First-principles data

Na₅SbSe₈W (#5), (0 1 0) slab by r²SCAN => γ_surf 0.14 J m-2